Computed values

SiGe2N4 (P21/m, #11), +0.5% equibiaxial strain in (001) | PBEsol | volume: 11.9 Å³ per atom
potassium bismuth titanium oxide KBiTi2O6 (P4/mmm, #123) | GW (G0W0 from PBE) | calculated band gap: 3.12 eV; vs observed: K0.5Bi0.5TiO3 (alloy, P4mm): optical gap = 3.01 eV (ceramic, direct-gap Tauc plot, UV-visible Tauc plot)